Computed values

Ni substituting for Au in Y2Rh3Au [R-3m] (1 in 4) was studied in HSE, where its N(E) within ~0.4 eV of EF equals 0.603 states/eV per atom.

A (101̄1)-oriented surface of Ti₂Ta intermetallic [P6/mmm] (4.5 Å thick) was studied in HSE, where its calculated bandgap energy equals 0.00 eV.

Within TM, YScO2 [R-3m] is found to have a calculated ε(lowest unoccupied) − ε(highest occupied) of 0.000 eV.

Y8Ni4AlGa3 [I4/mmm] was studied in BEEF-vdW (remark: doubtful: it includes the strain energy of another functional's geometry), where its formation enthalpy equals -0.48 eV/atom.

Within OFR2, Zr₅NbAu₂ intermetallic [P4̄m2] is found to have a volume per atom of 19.9 A^3/atom.

Within rVV10, ordered TaWSe₃.₅Te₀.₅ [Pm] is found to have a N(E) within ~0.4 eV of EF of 0.512 states/eV per atom.

Within r²SCAN, a neutral Pb vacancy (VPb) (site 1 of 2) in lead tin telluride (Pb₄SnTe₅) [Immm] (supercell of 30 atoms) is found to have a mean radial displacement of the defect's first coordination shell (positive outward) of 0.003 Å and a maximum displacement of a host atom from its unrelaxed position of 0.133 Å.

Within HSE, a (100)-oriented surface of CaCu₂GeSe₄ [I4̄2m] (9.1 Å thick) is found to have an E_vac − E_VBM of 5.51 eV.

K₄H₃F [I4/mmm] was studied in SevenNet-0+D3(BJ) (machine-learned potential), where its bulk modulus B equals 26 GPa.

Hf₄Ni₇PdSn₄ intermetallic [P4̄3m] was studied in PET-OMat-S (machine-learned potential), where its volume per atom equals 15.7 A^3/atom.

A (010)-oriented surface of Ru₃Ga₂Al intermetallic [Cmmm] (19.0 Å thick) was studied in GGA-PBEsol, where its surface energy γ equals 2.05 J m-2.

yttrium palladium rhodium germanide (Y₂Pd₃RhGe₄) [P4̄m2] was studied in r²SCAN+D3(BJ)-ATM, where its N(E) within ~0.4 eV of EF equals 0.460 states/eV per atom.